{"compound": "Re_6 cluster on hydroxylated α-Al2O3(0001) with 15.3 bridging OH groups per nm²", "system": "most stable structure located, not reacted with the substrate", "method": "HSE06+D3(BJ)//r2SCAN+rVV10", "remark": "the same calculation in r2SCAN+rVV10 missed its lab check; rests on an intact structure that is metastable against reacting with the surface", "binding energy per atom relative to isolated adatoms (positive = bound) [eV]": 3.20, "per-atom atomisation energy of the adsorbed cluster into gas-phase atoms, leaving the clean slab [eV]": 4.02, "energy to split into supported clusters of 4 and 2 atoms [eV]": 7.04}